First-principles data

We ran Stillinger-Weber (force field) on zinc-blende cadmium telluride (space group F4̄3m) (uniaxial strain ∥ [001]: +3.6%) and found that its frequency of the lowest Γ-point optical mode (negative values denote imaginary frequencies) is 165.4 cm^-1.
We ran GGA-PBE on half-Heusler ScNiBi (space group F-43m) and found that its frequency of the lowest Γ-point optical mode (negative values denote imaginary frequencies) is 172.0 cm^-1.
We ran MACE-MPA-0 (machine-learned potential) on Pb₃ZrTi₂Se₉ (space group P3̄m1) and found that its frequency of the lowest Γ-point optical mode (negative values denote imaginary frequencies) is -87.03 cm^-1.
We ran PET-OMat-S (machine-learned potential) on WMo (space group Cmmm) (-1% biaxial strain in the (010) plane) and found that its frequency of the lowest Γ-point optical mode (negative values denote imaginary frequencies) is 147.4 cm^-1.
We ran PET-OMAD-S (machine-learned potential) on ZrTiSiGe (space group Pm) and found that its frequency of the lowest Γ-point optical mode (negative values denote imaginary frequencies) is 121.2 cm^-1.
We ran BLYP on cubic argentous oxide (space group Pn3̄m) (biaxial ε_∥ = -1.5%, (001) plane) and found that its frequency of the lowest Γ-point optical mode (negative values denote imaginary frequencies) is 24.27 cm^-1.
We ran r²SCAN on Y2ScAlO6 (space group P-6m2) and found that its frequency of the lowest Γ-point optical mode (negative values denote imaginary frequencies) is 105.2 cm^-1.
We ran EAM (force field) on Fe₇Pt (space group Cmmm) and found that its frequency of the lowest Γ-point optical mode (negative values denote imaginary frequencies) is 40.02 cm^-1.
When NbS₂ (niobium disulphide) (space group P3̄m1) is calculated with GFN1-xTB (tight binding), the frequency of the lowest Γ-point optical mode (negative values denote imaginary frequencies) is 136.4 cm^-1.
When NaLiAl2S4 (space group C2221) is calculated with GGA-PBEsol, the frequency of the lowest Γ-point optical mode (negative values denote imaginary frequencies) is 37.01 cm^-1.
When ScAlN2 (space group P4/mmm) (+2% uniaxial strain along [100]) is calculated with PET-OMat-S (machine-learned potential), the frequency of the lowest Γ-point optical mode (negative values denote imaginary frequencies) is 83.83 cm^-1.
When ScGaN2 (space group R-3m) is calculated with GGA-PBE, the frequency of the lowest Γ-point optical mode (negative values denote imaginary frequencies) is 124.6 cm^-1, the average high-frequency dielectric constant is 9.075, the direction-averaged n(0) is 3.013 and the birefringence (n_e − n_o) is -0.057.
We ran LDA on wurtzite gallium(III) arsenide and found that its frequency of the lowest Γ-point optical mode (negative values denote imaginary frequencies) is 54.07 cm^-1.
We ran GGA-PBEsol on Au₃In (space group Pm3̄m) and found that its frequency of the lowest Γ-point optical mode (negative values denote imaginary frequencies) is 54.64 cm^-1.
We ran RPBE on ZrVN2 (space group P-3m1) (remark: doubtful) and found that its frequency of the lowest Γ-point optical mode (negative values denote imaginary frequencies) is 145.3 cm^-1.
When NaCuSe (space group P4/nmm) (+2.4% uniaxial strain along [110], other dimensions held) is calculated with GGA-PBEsol, the frequency of the lowest Γ-point optical mode (negative values denote imaginary frequencies) is 39.20 cm^-1.
When CdZnSe2 (space group R3m) is calculated with MACE-MPA-0 (machine-learned potential), the frequency of the lowest Γ-point optical mode (negative values denote imaginary frequencies) is 39.11 cm^-1.
When Mg₃CdZn₂S₆ (space group P3m1) is calculated with PET-OMat-S (machine-learned potential), the frequency of the lowest Γ-point optical mode (negative values denote imaginary frequencies) is 32.90 cm^-1.
We ran GGA-PBEsol on HfNbN₂ (space group P4/mmm) and found that its frequency of the lowest Γ-point optical mode (negative values denote imaginary frequencies) is 114.2 cm^-1.
When Ag₂Pb (space group Fm3̄m) is calculated with r²SCAN, the frequency of the lowest Γ-point optical mode (negative values denote imaginary frequencies) is 80.87 cm^-1.
We ran PET-MAD-S 1.6 (machine-learned potential) on Au₃Ag₃In₂ (space group Pmm2) and found that its frequency of the lowest Γ-point optical mode (negative values denote imaginary frequencies) is 43.91 cm^-1.
When TiSiO₄ (titanium orthosilicate) (space group Cmmm) (+1.5% biaxial strain parallel to (010), zero out-of-plane strain) is calculated with GGA-PBE, the frequency of the lowest Γ-point optical mode (negative values denote imaginary frequencies) is -137.8 cm^-1.
When half-Heusler YNiBi (space group F4̄3m) is calculated with SevenNet-0 (machine-learned potential), the frequency of the lowest Γ-point optical mode (negative values denote imaginary frequencies) is 125.4 cm^-1.
We ran r²SCAN on alpha-InI₃O₉ and found that its frequency of the lowest Γ-point optical mode (negative values denote imaginary frequencies) is 45.38 cm^-1, its average high-frequency dielectric constant is 3.552, its direction-averaged n(0) is 1.885 and its birefringence (n_e − n_o) is -0.124.